First-principles data

PET-OMat-S+D3(BJ) (machine-learned potential) run on ordered HfSe1.5S0.5 (P-3m1, trigonal) finished: C44 = 15.14 GPa, maximum phonon frequency at Γ (simulation cell) = 288.1 cm⁻¹, alloy formation enthalpy from the P-3m1 parent compounds HfS2 and HfSe2 = 3.576 meV atom⁻¹, VRH Poisson's ratio = 0.207
PET-OMat-S (machine-learned potential) run on Sc3Pt2Au (P4/mmm, tetragonal) finished: C44 = 49.23 GPa, VRH Poisson's ratio = 0.353, longitudinal wave speed c_L in a polycrystal = 4.015 km s⁻¹, v_t (polycrystal) = 1.912 km s⁻¹, Debye characteristic temperature from elastic data = 241.4 K